Relaxed structures from a DFT study of O on F's site next to O on F's site in CaF2 (Fm-3m)

They can include metastable forms and reference structures, such as a clean host or a free molecule. Learned potentials proposed many of the starting structures, and made any amorphous part.

A periodic cell (Ca40F78O2, charge +2, net moment 2 μB), relaxed in HSE06:
120
Lattice="-5.4676 8.2014 8.2014 -8.2014 8.2014 -5.4676 -8.2014 -5.4676 8.2014" pbc="T T T"
Ca -8.205 8.166 -5.418
F -6.823 6.826 -4.092
Ca -8.192 5.475 -2.721
F -6.811 4.104 -1.372
F -4.018 4.081 -1.371
F -6.854 6.836 -1.359
F -9.633 6.854 -1.361
F -9.53 9.601 -1.377
Ca -2.767 2.718 0.045
Ca -8.203 2.772 -0.031
Ca -10.954 5.488 0.003
Ca -5.477 5.465 -0.01
Ca -8.219 8.213 -0.007
Ca -10.832 11.067 -0.009
F -6.865 1.39 1.35
F -4.116 1.352 1.379
F -1.357 1.381 1.364
F -12.33 4.147 1.372
F -9.6 4.123 1.359
F -6.848 4.111 1.36
F -4.117 4.101 1.36
F -6.885 6.834 1.358
F -12.506 6.94 1.414
F -9.668 6.853 1.373
F -9.538 9.587 1.358
F -12.156 9.743 1.431
F -12.283 12.392 1.371
Ca -2.703 0.016 2.701
Ca -10.941 2.739 2.731
Ca -5.468 2.773 2.696
Ca -8.224 5.442 2.728
Ca -13.584 5.383 2.845
Ca -10.925 8.212 2.788
Ca -13.636 10.976 2.794
F -15.049 6.829 3.819
F -4.238 -1.266 4.107
F -6.75 1.215 4.09
F -9.542 1.323 4.083
F -12.271 1.351 4.105
F -3.963 1.531 4.057
F -6.835 4.013 4.102
F -15.013 4.079 4.12
F -12.278 4.06 4.127
F -9.559 4.055 4.109
F -4.098 4.177 4.099
F -9.609 6.782 4.102
F -6.857 6.757 4.098
F -9.603 9.55 4.114
F -15.062 9.582 4.118
F -12.323 9.556 4.113
F -15.007 12.312 4.116
F -12.261 12.305 4.112
F -15.024 15.037 4.109
F -12.305 6.801 4.172
O -6.832 -1.366 4.48
Ca -16.398 5.469 5.442
Ca -10.919 -0.018 5.456
Ca -5.108 0.373 5.491
Ca -13.67 2.702 5.496
Ca -8.193 2.696 5.461
Ca -10.933 5.421 5.51
Ca -5.469 5.469 5.466
Ca -8.307 8.071 5.479
Ca -13.653 8.217 5.474
Ca -16.384 10.948 5.486
Ca -10.919 10.928 5.478
O -6.836 -1.367 5.675
F -15.032 6.843 6.722
F -9.382 -1.463 6.842
F -12.29 1.334 6.823
F -9.553 1.322 6.826
F -9.55 4.048 6.829
F -6.817 3.986 6.835
F -15.027 4.107 6.838
F -12.306 4.083 6.842
F -6.839 6.752 6.837
F -17.744 6.894 6.81
F -17.79 9.625 6.834
F -15.035 9.587 6.825
F -12.314 9.566 6.835
F -15.051 12.334 6.842
F -17.791 12.351 6.83
F -6.919 -3.891 6.856
F -6.756 1.162 6.855
F -12.31 6.829 6.942
F -9.598 6.777 6.861
F -6.978 9.398 6.895
F -9.609 9.539 6.85
Ca -10.954 2.715 8.175
Ca -8.17 5.428 8.187
Ca -13.687 5.454 8.194
Ca -10.943 8.202 8.226
Ca -16.412 8.251 8.155
Ca -19.15 10.975 8.2
Ca -8.295 0.086 8.299
F -12.275 4.088 9.55
F -9.528 4.064 9.538
F -15.036 6.875 9.497
F -15.07 9.618 9.532
F -9.599 -1.34 9.578
F -12.335 1.361 9.553
F -9.608 1.396 9.587
F -15.016 4.119 9.564
F -9.542 6.804 9.562
F -17.731 6.889 9.569
F -17.786 9.615 9.555
F -20.51 9.682 9.568
F -12.293 6.84 9.827
Ca -10.835 5.369 10.815
Ca -13.769 8.301 10.804
Ca -10.967 0.038 10.945
Ca -13.705 2.695 10.885
Ca -16.421 5.458 10.89
Ca -19.119 8.232 10.941
F -12.321 1.461 12.302
F -15.183 3.938 12.255
F -12.389 4.252 12.291
F -14.887 6.733 12.269
F -17.694 6.821 12.297
Ca -14.032 5.097 13.682

A periodic cell (Ca40F78O2, charge +1, net moment 1 μB), relaxed in HSE06:
120
Lattice="-5.4676 8.2014 8.2014 -8.2014 8.2014 -5.4676 -8.2014 -5.4676 8.2014" pbc="T T T"
F -6.83 6.831 -4.099
Ca -8.196 5.469 -2.729
F -6.831 4.1 -1.37
F -4.084 4.091 -1.373
F -9.585 6.844 -1.365
F -6.838 6.835 -1.368
F -9.538 9.585 -1.383
Ca -2.758 2.727 0.016
Ca -8.202 2.752 -0.016
Ca -10.934 5.485 0.005
Ca -5.472 5.466 -0.009
Ca -8.202 8.207 -0.007
Ca -10.876 11.002 -0.01
F -6.856 1.373 1.351
F -4.109 1.359 1.374
F -1.359 1.375 1.356
F -12.307 4.112 1.363
F -9.58 4.11 1.365
F -6.839 4.104 1.361
F -4.105 4.103 1.36
F -9.592 6.844 1.371
F -6.849 6.833 1.358
F -12.344 6.878 1.409
F -9.546 9.576 1.357
F -12.215 9.658 1.397
F -12.29 12.338 1.365
Ca -2.709 0.007 2.714
Ca -8.273 0.073 2.692
Ca -10.935 2.734 2.732
Ca -5.466 2.759 2.712
Ca -8.208 5.457 2.73
Ca -13.598 5.395 2.77
Ca -10.92 8.207 2.76
Ca -13.654 10.959 2.757
Ca -13.67 16.377 2.751
F -15.041 6.83 3.818
F -4.133 -1.323 4.088
F -6.795 1.322 4.075
F -12.29 1.357 4.098
F -9.563 1.355 4.1
F -4.017 1.456 4.071
F -15.014 4.095 4.112
F -12.286 4.079 4.105
F -9.563 4.083 4.109
F -6.832 4.068 4.098
F -4.095 4.137 4.096
F -9.592 6.808 4.103
F -6.846 6.798 4.098
F -15.056 9.563 4.116
F -12.316 9.557 4.1
F -9.59 9.56 4.106
F -15.024 12.302 4.107
F -12.287 12.303 4.105
F -15.031 15.034 4.104
F -12.311 6.807 4.162
O -6.833 -1.368 4.814
Ca -16.399 5.465 5.434
Ca -10.936 -0.018 5.458
Ca -5.253 0.216 5.47
Ca -13.668 2.716 5.479
Ca -8.187 2.724 5.465
Ca -10.931 5.445 5.496
Ca -5.467 5.468 5.465
Ca -8.26 8.134 5.473
Ca -13.658 8.212 5.459
Ca -16.389 10.937 5.478
Ca -10.934 10.929 5.47
O -6.836 -1.366 6.128
F -15.03 6.837 6.721
F -9.537 -1.411 6.843
F -12.295 1.352 6.827
F -9.567 1.354 6.819
F -15.025 4.108 6.837
F -12.304 4.095 6.83
F -9.558 4.078 6.84
F -6.825 4.067 6.833
F -9.587 6.809 6.847
F -6.839 6.798 6.835
F -17.75 6.86 6.817
F -17.78 9.591 6.825
F -15.034 9.574 6.834
F -12.312 9.561 6.827
F -9.598 9.551 6.847
F -17.771 12.315 6.846
F -15.043 12.317 6.837
F -6.874 -4.057 6.856
F -6.794 1.326 6.858
F -12.308 6.832 6.944
F -6.918 9.479 6.861
Ca -8.275 0.07 8.226
Ca -10.948 2.731 8.186
Ca -13.679 5.456 8.205
Ca -8.186 5.451 8.196
Ca -16.406 8.224 8.168
Ca -10.938 8.204 8.231
Ca -19.15 10.945 8.2
F -12.281 4.106 9.548
F -15.026 6.862 9.503
F -9.574 -1.346 9.571
F -12.313 1.367 9.557
F -9.587 1.384 9.564
F -15.021 4.112 9.565
F -9.549 4.083 9.568
F -9.562 6.813 9.561
F -17.746 6.86 9.561
F -20.506 9.6 9.566
F -17.775 9.586 9.556
F -15.052 9.59 9.559
F -12.296 6.839 9.849
Ca -10.95 0.016 10.936
Ca -13.683 2.71 10.908
Ca -10.861 5.397 10.906
Ca -16.418 5.462 10.905
Ca -19.13 8.212 10.934
F -12.311 1.401 12.299
F -15.122 4.011 12.269
F -12.342 4.142 12.274
F -17.745 6.825 12.294
F -14.992 6.791 12.255
Ca -13.883 5.251 13.663

A periodic cell (Ca40F78O2), relaxed in HSE06:
120
Lattice="-5.4676 8.2014 8.2014 -8.2014 8.2014 -5.4676 -8.2014 -5.4676 8.2014" pbc="T T T"
Ca -8.2 8.193 -5.455
F -6.823 6.831 -4.104
F -6.843 4.093 -1.362
F -4.13 4.099 -1.355
F -9.538 6.834 -1.377
F -6.826 6.831 -1.368
F -9.568 9.573 -1.356
Ca -2.768 2.744 0.037
Ca -10.919 5.461 -0.017
Ca -5.477 5.466 0.009
Ca -8.206 8.199 -0.008
Ca -10.947 10.934 0.004
F -6.834 1.355 1.377
F -4.106 1.375 1.37
F -1.36 1.382 1.385
F -12.285 4.11 1.376
F -9.565 4.082 1.359
F -6.837 4.098 1.371
F -4.114 4.102 1.391
F -12.307 6.801 1.354
F -9.57 6.822 1.356
F -6.841 6.852 1.367
F -12.31 9.533 1.354
F -9.576 9.565 1.368
F -12.302 12.29 1.361
Ca -2.706 0.021 2.727
Ca -10.912 2.712 2.74
Ca -5.477 2.708 2.738
Ca -13.679 5.459 2.747
Ca -8.199 5.451 2.728
Ca -10.943 8.191 2.722
Ca -13.665 10.917 2.715
O -6.835 -1.767 4.101
F -4.023 -1.343 4.065
F -6.831 1.179 4.099
F -9.556 1.342 4.104
F -12.299 1.363 4.103
F -4.107 1.399 4.1
F -6.829 4.025 4.1
F -15.037 4.099 4.113
F -12.298 4.088 4.095
F -9.556 4.084 4.088
F -4.104 4.204 4.104
F -15.042 6.832 4.136
F -12.305 6.826 4.081
F -9.565 6.822 4.081
F -6.824 6.794 4.084
F -15.036 9.566 4.101
F -12.308 9.559 4.094
F -9.584 9.557 4.1
F -15.019 12.296 4.087
F -12.308 12.295 4.092
F -15.011 15.031 4.094
Ca -10.929 5.455 5.449
Ca -5.478 -0.119 5.461
Ca -10.965 0.009 5.477
Ca -13.669 2.733 5.467
Ca -8.194 2.691 5.46
Ca -16.405 5.477 5.485
Ca -5.466 5.489 5.466
Ca -13.669 8.194 5.466
Ca -8.217 8.187 5.463
Ca -16.385 10.93 5.466
Ca -10.95 10.935 5.465
Ca -13.659 13.659 5.463
Ca -8.332 -2.699 5.6
F -12.307 1.37 6.843
F -9.569 1.368 6.84
F -6.835 1.351 6.826
F -15.032 4.098 6.837
F -12.295 4.098 6.822
F -9.556 4.09 6.804
F -6.82 4.098 6.812
F -12.297 6.829 6.796
F -9.566 6.822 6.804
F -6.823 6.836 6.82
F -15.042 9.561 6.836
F -12.313 9.565 6.831
F -9.585 9.573 6.827
F -17.746 12.28 6.805
F -15.027 12.295 6.829
F -6.858 -4.134 6.858
F -6.869 -1.363 6.917
F -9.638 -1.323 6.911
F -17.78 6.837 6.851
F -15.034 6.834 6.855
F -17.778 9.566 6.854
Ca -8.209 0.013 8.232
Ca -10.93 2.728 8.187
Ca -13.655 5.464 8.188
Ca -8.168 5.46 8.163
Ca -16.404 8.197 8.212
Ca -10.932 8.214 8.171
Ca -13.67 10.913 8.213
Ca -19.092 11.005 8.242
F -12.276 4.071 9.543
F -9.513 4.091 9.508
F -12.269 6.84 9.486
F -9.496 6.884 9.493
F -9.581 -1.35 9.607
F -12.317 1.362 9.58
F -9.575 1.38 9.582
F -15.048 4.112 9.559
F -17.77 6.836 9.579
F -15.034 6.8 9.581
F -15.028 9.53 9.578
F -20.491 9.555 9.555
F -17.767 9.585 9.574
Ca -10.805 5.511 10.804
Ca -10.937 0.039 10.945
Ca -13.708 2.801 10.893
Ca -13.66 8.074 10.947
Ca -19.14 8.198 10.932
Ca -16.422 5.46 10.95
F -12.302 1.657 12.303
F -15.061 4.054 12.328
O -12.304 4.943 12.3
F -17.802 6.83 12.309
F -15.118 6.829 12.343
F -15.095 4.083 15.094

A periodic cell (Ca40F78O2, charge +2, net moment 2 μB), relaxed in DD-r2SCAN (45.6% exact exchange):
120
Lattice="-5.4035 8.1053 8.1053 -8.1053 8.1053 -5.4035 -8.1053 -5.4035 8.1053" pbc="T T T"
Ca -8.108 8.071 -5.354
F -6.743 6.747 -4.041
Ca -8.097 5.41 -2.687
F -3.972 4.034 -1.352
F -6.732 4.055 -1.356
F -9.421 9.486 -1.358
F -9.516 6.771 -1.344
F -6.77 6.754 -1.341
Ca -8.106 2.738 -0.029
Ca -2.731 2.685 0.046
Ca -10.828 5.424 0.005
Ca -5.409 5.399 -0.009
Ca -8.119 8.113 -0.005
Ca -10.705 10.931 -0.007
F -6.782 1.372 1.34
F -9.486 4.073 1.344
F -6.765 4.06 1.344
F -4.063 4.055 1.347
F -6.798 6.749 1.343
F -9.431 9.47 1.343
F -4.068 1.335 1.362
F -1.337 1.364 1.352
F -12.184 4.093 1.358
F -12.357 6.849 1.391
F -9.545 6.77 1.358
F -12.011 9.623 1.422
F -12.139 12.234 1.357
Ca -2.671 0.015 2.671
Ca -10.811 2.706 2.701
Ca -5.401 2.739 2.666
Ca -8.125 5.378 2.697
Ca -13.424 5.319 2.812
Ca -10.794 8.115 2.755
Ca -13.475 10.845 2.762
F -14.866 6.751 3.807
F -6.673 1.204 4.045
F -9.43 1.31 4.037
F -3.915 1.509 4.004
F -4.188 -1.259 4.059
F -12.126 1.335 4.06
F -14.836 4.032 4.07
F -12.132 4.011 4.085
F -9.445 4.008 4.063
F -6.753 3.974 4.056
F -4.049 4.117 4.054
F -12.155 6.723 4.11
F -9.494 6.701 4.055
F -6.774 6.686 4.052
F -12.173 9.444 4.069
F -9.482 9.44 4.068
F -14.879 9.469 4.067
F -14.834 12.165 4.07
F -12.119 12.164 4.067
F -14.851 14.857 4.061
O -6.752 -1.351 4.35
Ca -10.786 -0.021 5.395
Ca -5.048 0.364 5.428
Ca -13.507 2.67 5.433
Ca -8.093 2.663 5.399
Ca -16.202 5.406 5.383
Ca -10.803 5.357 5.445
Ca -5.403 5.404 5.404
Ca -8.206 7.981 5.416
Ca -13.494 8.115 5.409
Ca -16.192 10.818 5.423
Ca -10.791 10.801 5.416
O -6.754 -1.352 5.522
F -12.141 1.316 6.744
F -9.437 1.308 6.748
F -9.435 4 6.75
F -17.533 6.81 6.727
F -14.854 6.762 6.668
F -14.855 9.472 6.743
F -6.833 -3.85 6.776
F -9.268 -1.442 6.766
F -6.677 1.15 6.775
F -6.734 3.947 6.755
F -12.161 4.035 6.768
F -14.851 4.058 6.756
F -12.164 6.747 6.84
F -9.485 6.698 6.787
F -6.756 6.683 6.757
F -6.896 9.29 6.824
F -9.491 9.429 6.77
F -17.582 9.51 6.757
F -12.166 9.452 6.76
F -17.582 12.201 6.752
F -14.877 12.189 6.764
Ca -10.823 2.681 8.082
Ca -13.523 5.393 8.102
Ca -8.073 5.365 8.093
Ca -10.815 8.103 8.128
Ca -16.219 8.151 8.063
Ca -18.926 10.846 8.106
Ca -8.193 0.083 8.204
F -12.184 1.345 9.442
F -12.134 4.038 9.444
F -9.415 4.012 9.423
F -14.863 6.79 9.402
F -17.577 9.5 9.446
F -14.894 9.506 9.418
F -9.482 -1.327 9.465
F -9.491 1.38 9.481
F -14.843 4.067 9.451
F -9.43 6.724 9.453
F -17.523 6.808 9.459
F -20.268 9.556 9.458
F -12.153 6.756 9.684
Ca -10.707 5.304 10.689
Ca -13.608 8.203 10.68
Ca -10.836 0.035 10.819
Ca -13.542 2.663 10.76
Ca -16.228 5.393 10.766
Ca -18.895 8.133 10.815
F -15.003 3.894 12.107
F -14.715 6.661 12.135
F -12.176 1.435 12.161
F -12.24 4.197 12.15
F -17.492 6.741 12.155
Ca -13.864 5.04 13.525

A periodic cell (Ca40F78O2, charge +1, net moment 1 μB), relaxed in DD-r2SCAN (45.6% exact exchange):
120
Lattice="-5.4035 8.1053 8.1053 -8.1053 8.1053 -5.4035 -8.1053 -5.4035 8.1053" pbc="T T T"
F -6.751 6.753 -4.047
Ca -8.102 5.406 -2.693
F -4.036 4.043 -1.353
F -6.752 4.052 -1.352
F -9.427 9.475 -1.363
F -9.473 6.765 -1.348
F -6.758 6.756 -1.349
Ca -8.107 2.718 -0.012
Ca -2.727 2.694 0.019
Ca -10.808 5.422 0.006
Ca -5.408 5.403 -0.007
Ca -8.106 8.112 -0.006
Ca -10.747 10.876 -0.008
F -6.776 1.356 1.345
F -1.342 1.36 1.344
F -12.164 4.065 1.348
F -6.759 4.056 1.346
F -4.056 4.057 1.347
F -6.769 6.751 1.344
F -9.438 9.464 1.343
F -4.062 1.343 1.359
F -9.469 4.061 1.351
F -12.2 6.8 1.386
F -9.478 6.764 1.357
F -12.069 9.55 1.387
F -12.147 12.192 1.352
Ca -2.678 0.009 2.683
Ca -8.171 0.067 2.673
Ca -10.808 2.702 2.702
Ca -5.402 2.729 2.682
Ca -13.444 5.338 2.732
Ca -8.113 5.393 2.7
Ca -10.792 8.112 2.729
Ca -13.494 10.833 2.728
Ca -13.512 16.185 2.723
F -14.862 6.754 3.807
F -4.086 -1.304 4.043
F -6.713 1.31 4.034
F -3.965 1.444 4.019
F -12.146 1.344 4.054
F -9.451 1.34 4.057
F -14.839 4.049 4.059
F -12.144 4.034 4.06
F -9.452 4.035 4.062
F -6.752 4.024 4.053
F -4.048 4.087 4.051
F -12.165 6.73 4.097
F -9.481 6.727 4.058
F -6.767 6.722 4.053
F -12.171 9.447 4.058
F -14.878 9.453 4.063
F -9.476 9.45 4.062
F -14.851 12.159 4.063
F -12.144 12.162 4.06
F -14.858 14.857 4.058
O -6.753 -1.351 4.753
Ca -10.807 -0.017 5.398
Ca -5.186 0.221 5.407
Ca -13.508 2.687 5.417
Ca -8.092 2.694 5.404
Ca -16.204 5.405 5.374
Ca -10.807 5.382 5.431
Ca -5.404 5.404 5.404
Ca -8.166 8.038 5.413
Ca -13.502 8.112 5.396
Ca -16.2 10.81 5.416
Ca -10.808 10.802 5.41
O -6.757 -1.349 6.046
F -12.15 1.337 6.749
F -9.454 1.339 6.742
F -17.54 6.782 6.735
F -14.854 6.758 6.669
F -17.572 9.48 6.749
F -6.797 -4.009 6.774
F -9.423 -1.396 6.765
F -6.712 1.312 6.777
F -12.162 4.049 6.758
F -9.447 4.031 6.761
F -6.746 4.022 6.756
F -14.85 4.062 6.755
F -9.479 6.728 6.775
F -6.761 6.721 6.757
F -12.165 6.753 6.841
F -12.168 9.448 6.755
F -9.487 9.439 6.768
F -6.843 9.364 6.788
F -14.857 9.462 6.752
F -17.565 12.172 6.768
F -14.869 12.173 6.761
Ca -8.172 0.066 8.126
Ca -10.819 2.7 8.095
Ca -13.517 5.399 8.114
Ca -8.094 5.388 8.104
Ca -16.212 8.129 8.079
Ca -10.815 8.105 8.136
Ca -18.927 10.817 8.106
F -12.168 1.352 9.447
F -12.141 4.058 9.447
F -14.853 6.781 9.413
F -17.567 9.475 9.448
F -14.874 9.477 9.45
F -9.461 -1.33 9.456
F -9.472 1.368 9.455
F -9.442 4.037 9.458
F -14.848 4.063 9.452
F -9.453 6.735 9.458
F -17.538 6.783 9.452
F -20.266 9.486 9.457
F -12.156 6.757 9.702
Ca -10.82 0.017 10.809
Ca -13.525 2.677 10.781
Ca -10.742 5.34 10.788
Ca -16.227 5.399 10.781
Ca -18.906 8.117 10.809
F -14.95 3.961 12.122
F -12.202 4.092 12.137
F -14.819 6.71 12.124
F -12.167 1.383 12.157
F -17.541 6.746 12.153
Ca -13.728 5.184 13.506

A periodic cell (Ca40F78O2), relaxed in DD-r2SCAN (45.6% exact exchange):
120
Lattice="-5.4035 8.1053 8.1053 -8.1053 8.1053 -5.4035 -8.1053 -5.4035 8.1053" pbc="T T T"
Ca -8.108 8.1 -5.38
F -6.744 6.759 -4.052
Ca -8.092 5.402 -2.702
F -9.432 6.765 -1.355
F -6.755 4.058 -1.341
F -4.077 4.061 -1.337
F -6.748 6.763 -1.346
F -9.457 9.471 -1.336
Ca -8.103 2.694 0.011
Ca -2.739 2.717 0.041
Ca -10.786 5.408 -0.016
Ca -5.41 5.42 0.018
Ca -8.102 8.116 0.004
Ca -10.817 10.815 0.004
F -9.452 4.048 1.343
F -12.149 4.081 1.349
F -12.154 6.734 1.349
F -9.451 6.755 1.345
F -12.163 9.43 1.338
F -12.158 12.163 1.344
F -6.761 1.345 1.365
F -4.063 1.359 1.362
F -1.349 1.37 1.374
F -6.754 4.057 1.358
F -4.068 4.065 1.378
F -6.748 6.79 1.363
F -9.461 9.465 1.357
Ca -2.678 0.021 2.7
Ca -10.794 2.696 2.698
Ca -5.411 2.68 2.71
Ca -13.521 5.405 2.717
Ca -8.094 5.405 2.698
Ca -10.81 8.104 2.698
Ca -13.502 10.8 2.684
F -3.998 -1.323 4.017
F -9.444 1.335 4.044
F -9.443 4.044 4.038
F -12.156 4.05 4.04
F -9.454 6.749 4.038
F -6.743 6.743 4.044
F -12.161 6.756 4.043
F -14.855 9.458 4.047
F -12.164 9.458 4.048
F -14.835 12.159 4.039
F -12.156 12.162 4.043
F -6.752 1.14 4.05
F -12.155 1.359 4.051
F -4.063 1.372 4.062
F -6.749 3.99 4.051
F -14.864 4.059 4.079
F -4.058 4.125 4.054
F -14.867 6.76 4.076
F -9.48 9.455 4.057
F -14.84 14.857 4.054
Ca -5.398 -0.105 5.411
Ca -10.833 0.013 5.41
Ca -13.509 2.709 5.404
Ca -8.097 2.665 5.391
Ca -16.215 5.421 5.422
Ca -10.802 5.396 5.385
Ca -5.395 5.434 5.395
Ca -13.508 8.108 5.403
Ca -8.128 8.094 5.405
Ca -16.184 10.803 5.397
Ca -10.82 10.818 5.404
Ca -8.243 -2.7 5.542
F -6.747 1.339 6.741
F -9.453 1.35 6.749
F -9.441 4.044 6.719
F -6.738 4.049 6.727
F -12.151 4.057 6.731
F -9.458 6.745 6.731
F -12.153 6.757 6.728
F -6.744 6.756 6.743
F -17.505 12.158 6.715
F -14.837 12.159 6.749
F -6.788 -4.061 6.81
F -9.523 -1.316 6.826
F -6.79 -1.336 6.811
F -12.162 1.358 6.76
F -14.856 4.061 6.765
F -17.574 6.773 6.769
F -14.861 6.766 6.767
F -6.824 9.426 6.825
F -17.573 9.482 6.763
F -14.863 9.458 6.756
F -12.168 9.462 6.754
F -9.476 9.468 6.754
Ca -8.113 0.014 8.129
Ca -10.798 2.697 8.081
Ca -13.496 5.412 8.09
Ca -8.068 5.398 8.065
Ca -16.223 8.12 8.109
Ca -10.804 8.12 8.082
Ca -18.903 10.926 8.111
F -12.122 4.048 9.4
F -9.389 4.027 9.385
F -12.124 6.772 9.401
F -9.386 6.795 9.386
F -20.256 9.471 9.442
F -17.568 9.494 9.448
F -9.47 -1.332 9.491
F -12.165 1.372 9.469
F -9.459 1.361 9.462
F -14.863 4.083 9.459
F -14.868 6.736 9.458
F -17.565 6.769 9.464
F -14.853 9.428 9.464
Ca -10.669 5.412 10.669
Ca -10.815 0.047 10.82
Ca -13.514 2.816 10.799
Ca -16.231 5.409 10.823
Ca -13.518 7.996 10.801
Ca -18.914 8.123 10.796
F -12.16 1.571 12.16
F -14.914 4.035 12.194
O -12.158 4.671 12.157
O -12.158 6.146 12.159
F -17.583 6.763 12.163
F -14.916 6.764 12.198

A periodic cell (Ca40F78O2, charge +2, net moment 2 μB), relaxed in r2SCAN:
120
Lattice="-5.4383 8.1575 8.1575 -8.1575 8.1575 -5.4383 -8.1575 -5.4383 8.1575" pbc="T T T"
Ca -8.159 8.122 -5.395
F -6.786 6.789 -4.071
Ca -8.149 5.443 -2.708
F -6.776 4.08 -1.368
F -4.003 4.06 -1.365
F -9.582 6.815 -1.357
F -6.816 6.798 -1.354
F -9.48 9.547 -1.373
Ca -2.749 2.703 0.039
Ca -8.158 2.752 -0.03
Ca -5.445 5.434 -0.013
Ca -10.895 5.457 0.005
Ca -8.172 8.166 -0.01
Ca -10.775 11.002 -0.012
F -6.824 1.38 1.345
F -6.809 4.087 1.35
F -6.842 6.793 1.348
F -9.491 9.531 1.348
F -4.092 1.345 1.366
F -1.346 1.373 1.354
F -12.26 4.117 1.365
F -9.546 4.096 1.351
F -4.089 4.08 1.352
F -9.602 6.812 1.364
F -12.421 6.891 1.394
F -12.092 9.681 1.421
F -12.217 12.313 1.362
Ca -2.687 0.015 2.682
Ca -10.878 2.72 2.717
Ca -5.436 2.757 2.677
Ca -8.176 5.412 2.712
Ca -13.509 5.352 2.824
Ca -10.863 8.167 2.768
Ca -13.563 10.915 2.773
F -14.963 6.795 3.814
F -3.941 1.519 4.024
F -4.22 -1.268 4.077
F -6.718 1.204 4.064
F -12.205 1.343 4.084
F -9.491 1.319 4.065
F -12.21 4.037 4.106
F -9.506 4.035 4.088
F -6.796 3.994 4.079
F -14.931 4.058 4.092
F -4.076 4.147 4.076
F -9.555 6.745 4.078
F -6.817 6.726 4.074
F -12.235 6.765 4.137
F -14.977 9.529 4.091
F -12.252 9.504 4.089
F -9.545 9.501 4.089
F -14.929 12.243 4.093
F -12.196 12.241 4.088
F -14.945 14.954 4.084
O -6.795 -1.36 4.563
Ca -10.858 -0.019 5.428
Ca -8.147 2.683 5.433
Ca -16.306 5.44 5.411
Ca -5.438 5.438 5.436
Ca -8.259 8.032 5.448
Ca -13.581 8.169 5.44
Ca -10.861 10.869 5.446
Ca -5.086 0.361 5.45
Ca -13.595 2.687 5.465
Ca -10.873 5.393 5.478
Ca -16.297 10.889 5.456
O -6.8 -1.359 5.781
F -14.949 6.805 6.7
F -6.875 -3.89 6.813
F -9.344 -1.449 6.802
F -6.721 1.174 6.813
F -12.221 1.327 6.786
F -9.501 1.319 6.79
F -9.497 4.028 6.793
F -6.779 3.977 6.795
F -14.946 4.084 6.796
F -12.24 4.062 6.807
F -9.546 6.742 6.826
F -6.8 6.726 6.798
F -17.646 6.853 6.767
F -14.951 9.533 6.785
F -12.245 9.512 6.798
F -9.553 9.488 6.81
F -17.694 9.569 6.798
F -17.693 12.279 6.798
F -14.971 12.267 6.806
F -12.243 6.791 6.89
F -6.937 9.354 6.857
Ca -10.894 2.703 8.134
Ca -8.128 5.401 8.144
Ca -16.32 8.202 8.113
Ca -13.611 5.427 8.152
Ca -10.885 8.155 8.181
Ca -19.045 10.913 8.157
Ca -8.247 0.085 8.25
F -9.543 -1.334 9.522
F -12.263 1.353 9.5
F -9.551 1.39 9.537
F -9.481 4.044 9.489
F -14.939 4.092 9.507
F -12.213 4.066 9.502
F -14.957 6.832 9.456
F -9.491 6.77 9.511
F -17.636 6.85 9.516
F -20.397 9.614 9.515
F -17.687 9.559 9.503
F -14.984 9.561 9.483
F -12.229 6.8 9.767
Ca -13.629 2.679 10.824
Ca -10.783 5.346 10.771
Ca -16.332 5.427 10.829
Ca -13.688 8.248 10.76
Ca -10.905 0.036 10.885
Ca -19.016 8.184 10.881
F -12.254 1.45 12.236
F -15.099 3.919 12.179
F -12.317 4.231 12.221
F -14.803 6.704 12.204
F -17.6 6.784 12.229
Ca -13.948 5.078 13.599
